At the r2SCAN+U level, Ac₃FeGa₂O₉ in P3̄m1 shows an average electron effective mass of 5.40 m_0.

According to r²SCAN, Na2CrTi2Se6 in P-1 has a calculated lowest direct bandgap of 0.46 eV.

At the r²SCAN level, YbRe₂ in P6₃/mmc shows a log-log slope of magnetic moment versus volume of 2.63 and a bulk modulus (K) of 209 GPa.

At the r²SCAN level, Ba₂IrO₆ in Fm3̄m (remark: metallic, and in good metals electrons carry most of the heat) shows a K/μ of 2.71, a speed of sound (longitudinal) of 3.73 km s⁻¹, a transverse elastic wave velocity v_t of 1.86 km s⁻¹, a Debye-averaged speed of sound of 2.08 km s⁻¹, a Debye temperature T_D of 250 K and a minimum lattice contribution to the thermal conductivity of 0.68 W m⁻¹ K⁻¹.